Computed values

At the GGA-PBEsol level, TiSiO4 [F-43m] shows a Poisson's ratio (Hill average) of 0.397, a longitudinal speed of sound in a polycrystal of 8.938 km/s, a transverse speed of sound in a polycrystal of 3.696 km/s and an elastic Debye temperature of 454.1 K.
At the GGA-PBE level, rock-salt MgS shows a Poisson's ratio (Hill average) of 0.217, a longitudinal speed of sound in a polycrystal of 7.414 km/s, a transverse speed of sound in a polycrystal of 4.459 km/s and an elastic Debye temperature of 562.0 K.